{"formula": "amorphous In-Ga-Zn-O (In:Ga:Zn = 1:3:6)", "case": "O atom (bonded to 1 In and 3 Zn at 1.92 to 2.14 Å), defect-free, quenched sample 7", "xc": "LAK on r²SCAN geometries", "remark": "such values missed their lab check; a learned potential made the glass", "¹⁷O quadrupolar coupling constant C_Q [MHz]": 3.15}
{"formula": "amorphous In-Ga-Zn-O (In:Ga:Zn = 5:1:3)", "case": "O atom (bonded to 3 In and 1 Zn; to 2 In and 1 Zn without the defect; 2.75 Å from the defect) at an O vacancy with one H 3.7 Å away (charge +1; as H on metal; the missing O was bonded to 3 In and 1 Zn; the metals nearest to the vacant site are Zn at 1.6 Å, In at 2.1 Å, In at 2.6 Å, Zn at 3.0 Å and In at 3.0 Å)", "xc": "HSE06 on r²SCAN geometries", "remark": "such values missed their lab check; a learned potential made the glass", "¹⁷O quadrupolar coupling constant C_Q [MHz]": -2.41}
{"formula": "amorphous In-Ga-Zn-O (In:Ga:Zn = 1:4:1)", "case": "O atom (bonded to 1 In and 2 Ga; to 1 In, 2 Ga and 1 Zn without the defect; 2.90 Å from the defect) at an O vacancy holding two H (charge 0; as two H on metals; the missing O was bonded to 2 Ga and 1 Zn; nearest metals Ga at 1.8 Å, Ga at 2.4 Å, Zn at 2.6 Å, Ga at 3.0 Å and Ga at 3.6 Å)", "xc": "LAK on r²SCAN geometries", "remark": "such values missed their lab check; a learned potential made the glass; includes a lasting rearrangement of the glass", "¹⁷O quadrupolar coupling constant C_Q [MHz]": -4.12}
{"formula": "amorphous ternary oxide containing indium and zinc in a mole ratio of 2 to 1", "case": "O atom (bonded to 3 In and 1 Zn; 3.51 Å from the defect) at an O vacancy (charge 0; the missing O was bonded to 3 In; nearest metals In at 1.7 Å, In at 2.1 Å, In at 3.4 Å, In at 3.6 Å and In at 3.8 Å)", "xc": "DFT (r2SCAN)", "remark": "such values missed their lab check; a learned potential made the glass; it may ionize in a larger cell", "¹⁷O quadrupolar coupling constant C_Q [MHz]": 1.68, "EFG tensor asymmetry": 0.47}